First-principles data

aqueous-phase scission of the scandium–oxygen bond in ScF2(H2O)-OSc(OH)2(H2O) (a molecular model for Sc2O3) by the F⁻ ion, 3 further explicit waters, etchant at 1 mol/L, a path on which the metal first binds the new group / LC-ωPBE-D3(BJ)/SMD//B3LYP-D4 (remark: this method missed its lab check; includes the metal's uptake of water; the metal may hold too few waters; forms with a further bridge, which can be much lower, were left out) / product-complex free energy at 25 °C, referenced to the free reactants -60.0 kJ/mol
Si(OH)F2-CH2SiH3 (SiC or SiCO model cluster), Si-C bond cleavage by two HF in water, 3 further explicit waters, etchant at 1 mol/L, its parts already together, associative path / LC-ωPBE-D3(BJ)/SMD//B3LYP-D4 (remark: this method missed its lab check) / product-complex free energy at 25 °C, referenced to the free reactants -80.2 kJ/mol
the aqueous cleavage of the Si-N bond of SiH(OH)2-NHSiH3 (a cluster model of silicon nitride) by F⁻ with NH4⁺, 3 further explicit waters, etchant at 1 mol/L, its parts already together, associative path / ωB97M-V/C-PCM//B3LYP-D4 (remark: this method missed its lab check) / product-complex free energy at 25 °C, referenced to the free reactants -3.9 kJ/mol
the aqueous cleavage of the Si-N bond of Si(NH2)2-NH in the ring Si(NH2)2NH(SiH2NH)3 (a cluster model of silicon nitride) by H3PO4, 3 further explicit waters, etchant at 1 mol/L, associative path / r2SCAN-D4/SMD//B3LYP-D4 (remark: this method missed its lab check) / product-complex free energy at 25 °C, referenced to the free reactants -103.9 kJ/mol
the aqueous cleavage of the Sn-O bond of SnF3-OSn(OH)3 (a cluster model of SnO2) by H2O2 (keeping its O-O bond), 3 further explicit waters, etchant at 1 mol/L, a path on which the metal first binds the new group / LC-ωPBE-D3(BJ)/SMD//B3LYP-D4 (remark: this method missed its lab check; includes the metal's uptake of water; the metal may hold too few waters; forms with a further bridge, which can be much lower, were left out) / product-complex free energy at 25 °C, referenced to the free reactants -117.0 kJ/mol
Ta–O bond cleavage in TaO(OH)2-OTaO(OH)2 (a cluster model of Ta2O5) by H3PO4 in aqueous solution, 6 further explicit waters, etchant at 1 mol/L, a path on which the metal first binds the new group / PBE0-D3(BJ)/SMD//B3LYP-D4 (remark: this method missed its lab check; includes the metal's uptake of water; the metal may hold too few waters; forms with a further bridge, which can be much lower, were left out) / product-complex free energy at 25 °C, referenced to the free reactants -77.7 kJ/mol
breaking of the Si-N bond by F⁻(aq) in silicon nitride modeled as the cluster Si(NH2)3-NH2, 1 further explicit water, etchant at 1 mol/L, associative path / DLPNO-CCSD(T)/CBS//B3LYP-D4 plus ωB97M-V/SMD solvation (remark: this method missed its lab check; with so few waters the separated reactants lie too high, so the etchant seems too reactive) / product-complex free energy at 25 °C, referenced to the free reactants -24.7 kJ/mol
Si-O bond cleavage in Si(OH)3-OB(OH)2 (a borosilicate glass cluster model) by H3PO4 with H3O⁺ in aqueous solution, 3 further explicit waters, etchant at 1 mol/L, its parts already together, associative path / ωB97M-V/C-PCM//B3LYP-D4 (remark: this method missed its lab check) / product-complex free energy at 25 °C, referenced to the free reactants 29.9 kJ/mol
cleavage of the In–O bond by aqueous HF2⁻ in the In(OH)F(H2O)-OIn(OH)2(H2O) cluster model of In2O3, 3 further explicit waters, etchant at 1 mol/L, a path on which the metal first binds the new group / r2SCAN-D4/SMD//B3LYP-D4 (remark: this method missed its lab check; includes the metal's uptake of water; the metal may hold too few waters; forms with a further bridge, which can be much lower, were left out) / product-complex free energy at 25 °C, referenced to the free reactants -76.2 kJ/mol
H3PO4-mediated Si–N bond cleavage in the SiF3-NHSi(NH2)3 cluster model of SiN_x in water, 3 further explicit waters, etchant at 1 mol/L, associative path / r2SCAN-D4/SMD//B3LYP-D4 (remark: this method missed its lab check) / product-complex free energy at 25 °C, referenced to the free reactants -68.8 kJ/mol
reaction of SiF3-PH2 (a cluster model of phosphorus-doped silicon) with water in aqueous solution that cleaves the Si-P bond, 3 further explicit waters, in pure water, associative path / ωB97M-V/C-PCM//B3LYP-D4 (remark: this method missed its lab check) / product-complex free energy at 25 °C, referenced to the free reactants -46.0 kJ/mol
Si–H bond cleavage in SiH2(OH)-H by OH⁻ in aqueous solution, 3 further explicit waters, etchant at 1 mol/L, associative path / ωB97M-V/SMD//B3LYP-D4 (remark: this method missed its lab check) / product-complex free energy at 25 °C, referenced to the free reactants -90.8 kJ/mol
F⁻-induced rupture of the Si–Si bond in the model SiGe cluster Si(OH)3-Si(SiH3)(GeH3)2 in water, 3 further explicit waters, etchant at 1 mol/L, associative path / PBE0-D3(BJ)/SMD//B3LYP-D4 (remark: this method missed its lab check) / product-complex free energy at 25 °C, referenced to the free reactants -52.2 kJ/mol
In–As bond cleavage in In(OH)2(H2O)-AsH2 (a cluster model of InAs) by HF in aqueous solution, 3 further explicit waters, etchant at 1 mol/L, a path on which the metal first binds the new group / ωB97M-V/SMD//B3LYP-D4 (remark: this method missed its lab check; includes the metal's uptake of water; the metal may hold too few waters) / product-complex free energy at 25 °C, referenced to the free reactants 12.2 kJ/mol
Hf–O bond cleavage in Hf(OH)3-OHf(OH)3 (a cluster model of HfO2) by H2O2 in aqueous solution with the reagent's O–O bond left intact, 3 further explicit waters, etchant at 1 mol/L, a path on which the metal first binds the new group / LC-ωPBE-D3(BJ)/SMD//B3LYP-D4 (remark: this method missed its lab check; includes the metal's uptake of water; the metal may hold too few waters; forms with a further bridge, which can be much lower, were left out) / product-complex free energy at 25 °C, referenced to the free reactants -82.5 kJ/mol
aqueous cleavage of the Si-B bond of SiF3-BH3⁻ (a cluster model of boron-doped silicon) by F⁻, 3 further explicit waters, etchant at 1 mol/L, associative path / DLPNO-CCSD(T)/CBS//B3LYP-D4 plus ωB97M-V/SMD solvation (remark: this method missed its lab check; continuum solvation is poor at so high a charge) / product-complex free energy at 25 °C, referenced to the free reactants -70.2 kJ/mol
rupture of the Si–O linkage of Si(OSiH3)3-OSiH3 (a molecular model of SiO2) on attack by HF together with H3PO4 in water, 3 further explicit waters, etchant at 1 mol/L, its parts already together, associative path / LC-ωPBE-D3(BJ)/SMD//B3LYP-D4 (remark: this method missed its lab check) / product-complex free energy at 25 °C, referenced to the free reactants 27.6 kJ/mol
aqueous scission of the silicon–oxygen bond in Si(OH)3-OSiH3 (a molecular model for SiO2) by H3PO4 in the presence of H3O⁺, 3 further explicit waters, etchant at 1 mol/L, its parts already together, associative path / PBE0-D3(BJ)/SMD//B3LYP-D4 (remark: this method missed its lab check) / product-complex free energy at 25 °C, referenced to the free reactants 31.0 kJ/mol
the aqueous cleavage of the Si-O bond of SiF3-OSi(OH)3 (a cluster model of SiO2) by F⁻, 2 further explicit waters, etchant at 1 mol/L, associative path / DLPNO-CCSD(T)/CBS//B3LYP-D4 plus ωB97M-V/SMD solvation (remark: this method missed its lab check) / product-complex free energy at 25 °C, referenced to the free reactants -45.7 kJ/mol
aqueous cleavage of the Si-N bond of Si(OPO(OH)2)(OH)2-NHSiH3 (a cluster model of nitride in phosphoric acid) by two HF, 3 further explicit waters, etchant at 1 mol/L, its parts already together, associative path / PBE0-D3(BJ)/SMD//B3LYP-D4 (remark: this method missed its lab check) / product-complex free energy at 25 °C, referenced to the free reactants -84.3 kJ/mol
HF2⁻-mediated Si–Si scission of Si(OH)3-Si(OH)3 (a cluster representing silicon) in aqueous medium, 3 further explicit waters, etchant at 1 mol/L, associative path / ωB97M-V/SMD//B3LYP-D4 (remark: this method missed its lab check) / product-complex free energy at 25 °C, referenced to the free reactants -141.6 kJ/mol
aqueous scission of the titanium–oxygen bond in Ti(OH)F2-OTi(OH)3 (a molecular model for TiO2) by HF in the presence of H3O⁺, 3 further explicit waters, etchant at 1 mol/L, its parts already together, a path on which the metal first binds the new group / LC-ωPBE-D3(BJ)/SMD//B3LYP-D4 (remark: this method missed its lab check; includes the metal's uptake of water; the metal may hold too few waters; forms with a further bridge, which can be much lower, were left out) / product-complex free energy at 25 °C, referenced to the free reactants -51.5 kJ/mol
cleavage of the V–O bond by aqueous OH⁻ in the VO(OH)2-OVO(OH)2 cluster model of V2O5, 3 further explicit waters, etchant at 1 mol/L, hydrolysis / LC-ωPBE-D3(BJ)/SMD//B3LYP-D4 (remark: this method missed its lab check; includes the metal's uptake of water; the metal may hold too few waters; forms with a further bridge, which can be much lower, were left out) / product-complex free energy at 25 °C, referenced to the free reactants -37.1 kJ/mol
aqueous cleavage of the Si-O bond of Si-OH at a corner of the cube Si8O12, whose other corners bear H (a cluster model of SiO2) by water, 3 further explicit waters, in pure water, associative path / ωB97M-V/C-PCM//B3LYP-D4 (remark: this method missed its lab check) / product-complex free energy at 25 °C, referenced to the free reactants 18.2 kJ/mol
cleavage of the Si–O bond by aqueous H2F3⁻ in the Si(OSiH3)3-OSiH3 cluster model of SiO2, 3 further explicit waters, etchant at 1 mol/L, associative path / PBE0-D3(BJ)/SMD//B3LYP-D4 (remark: this method missed its lab check) / product-complex free energy at 25 °C, referenced to the free reactants 43.2 kJ/mol
neutral Si–Ge bond hydrolysis in Si(GeH3)(OH)2–GeH3 (SiGe cluster model) in water, 2 further explicit waters, in pure water, associative path / LC-ωPBE-D3(BJ)/SMD//B3LYP-D4 (remark: this method missed its lab check) / product-complex free energy at 25 °C, referenced to the free reactants -72.2 kJ/mol
neutral Si–Ge bond hydrolysis in Si(OH)2F–GeH3 (SiGe cluster model) in water, 3 further explicit waters, in pure water, associative path / r2SCAN-D4/SMD//B3LYP-D4 (remark: this method missed its lab check) / product-complex free energy at 25 °C, referenced to the free reactants -90.6 kJ/mol
OH⁻-mediated scission of the Si–Sb bond in SiF3–SbH2 in water (Si:Sb cluster model), 3 further explicit waters, etchant at 1 mol/L, associative path / ωB97M-V/C-PCM//B3LYP-D4 (remark: this method missed its lab check) / product-complex free energy at 25 °C, referenced to the free reactants -160.1 kJ/mol
Ga–Sb bond cleavage in Ga(OH)2(H2O)-SbH2 (a cluster model of GaSb) by HF in aqueous solution, 3 further explicit waters, etchant at 1 mol/L, a path on which the metal first binds the new group / ωB97M-V/C-PCM//B3LYP-D4 (remark: this method missed its lab check; includes the metal's uptake of water; the metal may hold too few waters) / product-complex free energy at 25 °C, referenced to the free reactants -12.9 kJ/mol
wet-etch step in which aqueous OH⁻ and N(CH3)4⁺ together break the Ge-Si bond of the SiGe model GeH2(OH)-SiH3, 3 further explicit waters, etchant at 1 mol/L, its parts already together, associative path / ωB97M-V/C-PCM//B3LYP-D4 (remark: this method missed its lab check) / product-complex free energy at 25 °C, referenced to the free reactants -7.9 kJ/mol
aqueous-phase reaction of H2O with GeF3-GeH3 (Ge cluster model) that breaks the Ge-Ge bond, 3 further explicit waters, in pure water, associative path / ωB97M-V/C-PCM//B3LYP-D4 (remark: this method missed its lab check) / product-complex free energy at 25 °C, referenced to the free reactants 18.7 kJ/mol
the aqueous cleavage of the Sc-O bond of Sc(OH)2(H2O)-OSi(OH)3 (a cluster model of a silicate of Sc) by F⁻, 3 further explicit waters, etchant at 1 mol/L, a path on which the metal first binds the new group / ωB97M-V/C-PCM//B3LYP-D4 (remark: this method missed its lab check; includes the metal's uptake of water; the metal may hold too few waters; forms with a further bridge, which can be much lower, were left out) / product-complex free energy at 25 °C, referenced to the free reactants -67.8 kJ/mol